First-principles data

crystal, symmetry, case, theory, remark, result
AlB3N4, Imm2, -, r2SCAN meta-GGA, doubtful, hole effective mass (harmonic mean over directions) 1.136 mₑ
CaCu5-type LaNi5, P6/mmm, -, r2SCAN meta-GGA, -, net magnetic moment μ 0.3 μB per atom
HfO8TiZr2, Cmm2, +2.4% equibiaxial strain in (001), PBE0, -, theoretical bandgap 4.9 eV
Li2Cu, R3m, -, PW91, doubtful, density of states within about 0.2 eV of the Fermi energy 0.367 states/eV per atom